Calculated properties

Crystal & Space group & Case & observed & Theory & Remark & Result \\
\hline
PtBi & P63/mmc & on the lattice of PtSn & - & DFT (PBEsol) & - & mean distance to the nearest neighbour 2.731 Å; mean distance from the Bi site to its 6 nearest neighbours 2.743 Å \\
ordered LiCl0.5I0.5 & No. 166 & (10-10) biaxial strain, ε = -2.4% & - & GW (G0W0 from PBE) & - & calculated band gap 5.14 eV \\
Sn3SSe5 & - & atomically thin sheet, under an in-plane biaxial strain of +1% & - & RPBE & doubtful & ionization potential 6.02 eV \\
ZnSnO2 & No. 99 & - & - & PBE+D3(BJ) & - & calculated band gap 1.46 eV \\
CuInO2 & P4mm & - & - & PBE+D3 & doubtful: it includes the strain energy of another functional's geometry & formation energy -0.70 eV/atom \\
SrLaCuO4 & No. 63 & - & - & WC & doubtful: it includes the strain energy of another functional's geometry & energy relative to the I4mm order 3.166 meV/atom \\
LiGa2 & No. 191 & - & - & PET-MAD-S 1.6 (machine-learned potential) & - & formation energy -0.30 eV/atom \\
ThNi2Ge2 & No. 129 & - & - & r2SCAN meta-GGA & - & volume 16.6 Å³/atom \\
LaMn2Ge2 & I4/mmm & spins ferromagnetic & LaMn2Ge2 (I4/mmm): saturation moment per atom = 0.62 μB (single crystal, 0 K, magnetization) & DFT (PBEsol) & - & magnetic moment 0.76 μB/atom \\
Bi2Te3 & No. 166 & (0001) in-plane biaxial strain of +1.5%, no out-of-plane cell relaxation & - & GFN1-xTB (tight binding) & - & energy relative to the unstrained cell 5.255 meV/atom; mean in-plane stress, positive in tension 1.732 GPa \\
TaAs2 & No. 139 & in the unit cell of WAs2 & - & PBE+D3(BJ) & doubtful & mean Fermi velocity 5.180 10⁵ m/s \\
CaPd2As2 & No. 139 & (001) biaxial strain, ε = -3% & - & PET-OMat-S (machine-learned potential) & - & energy relative to the unstrained cell 11.49 meV/atom; mean in-plane stress, positive in tension -3.095 GPa \\
Sb2Te3 & - & atomically thin sheet, under an in-plane biaxial strain of +3% & - & PBE+D3(BJ) & - & calculated smallest direct gap 0.828 eV \\
LaScFe4 & No. 216 & uniaxially strained by +3% along [001], zero transverse strain & - & DFT (PBEsol) & - & magnetic moment 1.19 μB/atom \\
Mg5HgSTe2Se3 & No. 8 & (100) biaxial strain, ε = +1.2% & - & PET-MAD-S 1.6 (machine-learned potential) & - & volume 28.8 Å³/atom \\
TiGe & No. 166 & - & - & DFT (PBE) & - & density of states within about 0.2 eV of the Fermi level 0.882 states/eV per atom \\